First-principles data

ZnMnAsO6 [P-31c] by HSE → maximum absolute local magnetic moment on Mn (atomic-sphere integration) 2.69 μB, maximum absolute local magnetic moment on O (atomic-sphere integration) 0.37 μB
MgGa<sub>4</sub>O<sub>7</sub> [#15], Ga<sub>i</sub> defect, optimal growth conditions for forming the defect by r2SCAN with HSE06 band edges (remark: further charges may be stable) → midgap formation energy -1.12 eV
C<sub>32</sub>H<sub>16</sub>Cl<sub>2</sub>GeN<sub>8</sub> [#2] by r2SCAN+rVV10 shifted to the HSE06 gap → n(589 nm) 0.77
TaNiRuIr [Pmmm] by r²SCAN → V<sub>zz</sub> at the Ir nucleus 12.9 ×10²¹ V/m², electric field gradient asymmetry η at the iridium nucleus 0.41, magnitude of e²qQ/h at the Ir site 254 MHz, highest-frequency Ir NQR line 130 MHz
LuNb6Cl18 [R-3] by r2SCAN+rVV10 → electron effective mass m<sub>n</sub>* (density of states) 12 m_e, effective density of states in the conduction band at 300 K 1e+21 per cm³, energy of the next same-spin conduction band above the lowest conduction band 0.75 eV, hole density-of-states effective mass 9.7 m_e, effective density of states for holes at T = 300 K 7.6e+20 per cm³
Fe<sub>4</sub>IrGa [#123], Mössbauer hyperfine parameters of 193Ir by r²SCAN → ΔE<sub>Q</sub>(Ir) -0.99 mm/s, V<sub>zz</sub> at the Ir nucleus -6.44 ×10²¹ V/m², electric field gradient asymmetry η at the iridium nucleus 0.00
CoPtGe [#11] by r²SCAN → electric field gradient asymmetry η at the cobalt nucleus 0.25, V<sub>zz</sub> at the Pt nucleus -16.5 ×10²¹ V/m², electric field gradient asymmetry η at the platinum nucleus 0.04
MnInAlSe<sub>4</sub> [#82] by r2SCAN+SOC → orbital magnetic moment of manganese with spins along [0.07 0.27 1] 0.012 μB, orbital magnetic moment of manganese with spins along [1 0.22 −0.04] 0.011 μB
amorphous W63Ti19Al18 by r²SCAN (remark: a learned potential made the glass; the density missed its lab check) → elastic modulus (E) 147.664 GPa
Sr<sub>3</sub>P<sub>4</sub>O<sub>13</sub> (strontium tetraphosphate) [#2], p-type carriers by r2SCAN+SOC (remark: The holes are so heavy that they may hop rather than move in bands, which the calculation assumes) → thermoelectric power at 300 K and a carrier density of 1e+21 cm⁻³ 116 μV K⁻¹
K<sub>2</sub>Cu<sub>2</sub>HgCl<sub>6</sub> [#12] by r2SCAN+rVV10 → V<sub>zz</sub> at the Hg nucleus 14.5 ×10²¹ V/m², electric field gradient asymmetry η at the mercury nucleus 0.25, magnitude of e²qQ/h at the Hg site 136 MHz, highest-frequency Hg NQR line 68.6 MHz
MnNi9Sn2 [P4/mmm] by r2SCAN+SOC → magnetocrystalline anisotropy constant -0.29 MJ/m³, MAE -0.043 meV per magnetic atom
LiNb3O8 [Cmcm] by r²SCAN → polaron effective mass m*<sub>p</sub> (electron) 3.0 m_e
MnCo3Pt4 [Pmma] by r²SCAN → electric field gradient asymmetry η at the manganese nucleus 0.13
SrMnO2Br [Cmcm] by r²SCAN → T<sub>MF</sub> 226 K, Θ<sub>CW</sub> -240 K, magnon bandwidth W 29 meV, largest spin-wave velocity 12 km/s
LiNbO3-type ZnSnO3 [R3c], neutral Sn vacancy, Sn-rich by r²SCAN → ΔE<sub>f</sub> 10.49 eV
Cd<sub>4</sub>ZnO<sub>5</sub> [#79] by r²SCAN → √⟨u²⟩ per Cartesian component for Cd at 0 K 0.036 Å, √⟨u²⟩ per Cartesian component for Zn at 0 K 0.045 Å, √⟨u²⟩ per Cartesian component for O at 0 K 0.061 Å
MgGeSb2 [I-42d] by r2SCAN+rVV10 and r2SCAN → polaron-renormalised hole mass 0.19 m_e
BaAu<sub>2</sub>SiS<sub>4</sub> [#23] by r2SCAN+rVV10 → magnitude of e²qQ/h at the Au site 586 MHz, highest-frequency Au NQR line 293 MHz, electric field gradient asymmetry η at the silicon nucleus 0.75
AlAs0.25P0.3125Sb0.4375/InP on InP(001) by HSE06+SOC (remark: the electron barrier from the first layer into the second and hole barrier from the first layer into the second missed their lab checks) → conduction-band offset (InP minus AlAs<sub>0.25</sub>P<sub>0.3125</sub>Sb<sub>0.4375</sub>) -0.445 eV
Sc<sub>4</sub>OsCl<sub>4</sub> [#15] by r2SCAN+SOC (remark: The undoped crystal's own electrons and holes change the coefficient by 10 μV/K or more up to 10¹⁸ per cm³ at 600 K and up to 10²⁰ at 900 K, and the second set's often at heavier doping and lower temperature too. Those values hang on the gap, and on giving electrons and holes the same relaxation time. r2SCAN usually makes a gap too narrow. HSE06 gives these bands a gap of 1.30 eV) → σ/τ (no doping, third principal direction, T = 900 K) 0.037 ×10¹⁸ per Ω m s
Ba<sub>3</sub>Pu<sub>2</sub>O<sub>5</sub>S<sub>2</sub> [#63] by r²SCAN → Pu magnetic moment 3.54 μB
Na4HgP2 [R-3m], Hg on P's site by HSE (remark: further charges may be stable) → transition level ε(0/1+) measured from the VBM 0.92 eV, transition level ε(0/1+) measured down from the CBM 0.67 eV, transition level ε(1-/0) measured from the VBM 1.54 eV, transition level ε(1-/0) measured down from the CBM 0.04 eV
Hf5Rh6Au [Immm], 197Au Mössbauer spectrum by r²SCAN → ΔE<sub>Q</sub>(Au) -0.66 mm/s, V<sub>zz</sub> at the Au nucleus -6.24 ×10²¹ V/m², electric field gradient asymmetry η at the gold nucleus 0.08